Compound & Symmetry & System & Theory & Remark & Result \\
\hline
NbAu & Cmme & - & r²SCAN & - & lattice constant a 3.681 Å; lattice constant b 4.316 Å; lattice constant c 8.890 Å; density 13.63 g/cm³; mean distance to the nearest neighbour 2.836 Å \\
CuGeF$_{6}$ & P$\bar{1}$ & -1.5% biaxial (001) strain at constant perpendicular cell length & SevenNet-0 (machine-learned potential) & - & energy relative to the unstrained cell 0.953 meV/atom; mean in-plane stress, positive in tension -0.847 GPa \\
Mo$_{2}$HfN & P4/nmm & - & WC & doubtful: it includes the strain energy of another functional's geometry & formation energy -1.07 eV per atom \\
monoclinic AuTe2S & Cm & - & HSE & - & density of states within about 0.2 eV of the Fermi level 0.187 states/eV per atom; mean Fermi velocity 8.642 10⁵ m/s \\
In$_{5}$PAs$_{4}$ & I$\bar{4}$m2 & +2.4% equibiaxial strain in (001) & SOGGA11 & - & lowest optical phonon at the zone centre (negative if imaginary) 19.47 cm⁻¹ \\
AlZn$_{2}$CuS$_{4}$ & I$\bar{4}$ & - & TASK & - & hole mass (harmonic mean over directions) 0.941 m_e \\
TiPtS3Te & P3m1 & - & rVV10 & - & volume 21.6 Å³ per atom \\
MgZrPtAg & F-43m & - & PET-OMAD-S (machine-learned potential) & - & bulk modulus 126 GPa \\